Simulation summary

double perovskite La2MgIrO6
functional: r2SCAN
5d-projected electron count per La site in the occupied bands: 1.2
centroid of the occupied La 5d PDOS (E_VBM = 0): -4.25 eV
4f-projected electron count per La site in the occupied bands: 0.2
centroid of the occupied La 4f PDOS (E_VBM = 0): -3.16 eV
5d-projected electron count per Ir site in the occupied bands: 6.7
centroid of the occupied Ir 5d PDOS (E_VBM = 0): -3.58 eV

Ca2MgZn2 [Cmmm, #65]
functional: r2SCAN
3d-projected electron count per Zn site in the occupied bands: 10
occupied Zn 3d band center relative to the Fermi level: -7.40 eV

Pd12GeBi3 [P4/mmm]
functional: r2SCAN
6s-projected electron count per Bi site in the occupied bands: 1.7
occupied Bi 6s band center relative to the Fermi level: -11.52 eV
6p-projected electron count per Bi site in the occupied bands: 3.0
occupied Bi 6p band center relative to the Fermi level: -4.74 eV

Au4InGaBi2 [P2/m, #10]
functional: r2SCAN
4s-projected electron count per Ga site in the occupied bands: 1.5
occupied Ga 4s band center relative to the Fermi level: -6.15 eV
4p-projected electron count per Ga site in the occupied bands: 2.1
occupied Ga 4p band center relative to the Fermi level: -3.78 eV
6s-projected electron count per Bi site in the occupied bands: 1.9
occupied Bi 6s band center relative to the Fermi level: -10.93 eV